Calculated properties

Li<sub>2</sub>MgCl<sub>4</sub> (Cmmm) | r²SCAN | highest zone-centre vibration of the computed cell 384.4 cm⁻¹
ordered W<sub>0.5</sub>Mo<sub>2.5</sub>Nb (I4/mmm) | PBEsol | density of states within about 0.2 eV of the Fermi level 0.487 states/eV per atom | shear modulus (Hill average) 113.9 GPa | Young's modulus (Hill average) 298.2 GPa | elastic constant C11 463.6 GPa | elastic constant C12 159.5 GPa | elastic constant C13 158.9 GPa
ScZrRuCo (P4mm), under biaxial strain of -1.2% in the (100) plane | optPBE-vdW | calculated band gap 0.00 eV
RbAlBr6 (P1) | HSE06 | calculated smallest direct gap 3.633 eV | shear modulus (Hill average) 1.27 GPa | Young's modulus (Hill average) 3.39 GPa | Poisson's ratio (Hill average) 0.338 | longitudinal speed of sound in a polycrystal 1.348 km/s | transverse speed of sound in a polycrystal 0.667 km/s
MgCdZn<sub>2</sub>S<sub>4</sub> (Cm) | PET-OMat-S (machine-learned potential) | volume 22.3 Å³ per atom
Au<sub>5</sub>Sn (R32), at a pressure of 20 GPa | PBEsol (remark: without LO-TO splitting) | top optical phonon 186 cm⁻¹
Mg<sub>6</sub>TiNb<sub>2</sub>Pb<sub>3</sub> (C2/m) | PBEsol | longitudinal speed of sound in a polycrystal 4.430 km/s | transverse speed of sound in a polycrystal 2.552 km/s | elastic Debye temperature 310.4 K
AgSr<sub>2</sub>LaSe<sub>4</sub> (P2/m) | PBEsol | bulk modulus 52 GPa
W<sub>2</sub>VSi<sub>6</sub> (Fmmm) | rMS-RPBEl | calculated band gap 0.00 eV
MoPdGeSi (Pmn2<sub>1</sub>) | HSE06 | volume 15.0 Å³ per atom
MgYAuGa (F-43m), -1% uniaxial strain along [110] | LDA | volume 19.1 Å³ per atom
W<sub>2</sub>TiSiC<sub>4</sub> (P3m1) | PET-MAD-S 1.6 (machine-learned potential) | energy of formation 0.10 eV per atom